AgGaO<sub>2</sub> (space group I-42d) / DFT (r2SCAN) / high-frequency relative permittivity 4.95 / ε<sub>0</sub> − ε<sub>∞</sub> 6.93 / refractive index n 2.22 / n<sub>max</sub> − n<sub>min</sub> 0.041 / sub-bandgap reflectance 0.144 / electronic polarisability 7.34 Å³ per formula unit
ZnGaCrO<sub>4</sub> (space group Imma) / hybrid DFT (HSE06) / high-frequency relative permittivity 4.00 / refractive index n 2.00 / n<sub>max</sub> − n<sub>min</sub> 0.051 / sub-bandgap reflectance 0.111 / electronic polarisability 8.64 Å³ per formula unit
CrPSe<sub>3</sub>S (space group C2/m) / r²SCAN+rVV10 and HSE06 / high-frequency relative permittivity 7.56 / ε<sub>0</sub> − ε<sub>∞</sub> 1.79 / refractive index n 2.75 / n<sub>max</sub> − n<sub>min</sub> 0.716 / sub-bandgap reflectance 0.218 / electronic polarisability 22.1 Å³ per formula unit
Sr4BiO(PO4)3 (space group P21/m) / hybrid DFT (HSE06) / high-frequency relative permittivity 2.96 / refractive index n 1.72 / n<sub>max</sub> − n<sub>min</sub> 0.031 / sub-bandgap reflectance 0.070 / electronic polarisability 28.1 Å³ per formula unit
Ti3O3N2 (space group Cm) / DFT (r2SCAN) / high-frequency relative permittivity 7.88 / ε<sub>0</sub> − ε<sub>∞</sub> 31.5 / refractive index n 2.81 / n<sub>max</sub> − n<sub>min</sub> 0.462 / sub-bandgap reflectance 0.225 / electronic polarisability 15.1 Å³ per formula unit
double perovskite Ba<sub>2</sub>HoTaO<sub>6</sub> / DFT (r2SCAN) (remark: has imaginary modes) / high-frequency relative permittivity 4.27 / refractive index n 2.07 / n<sub>max</sub> − n<sub>min</sub> 0.000 / sub-bandgap reflectance 0.121 / electronic polarisability 18.7 Å³ per formula unit / largest ω<sub>LO</sub> among the polar modes 696 cm-1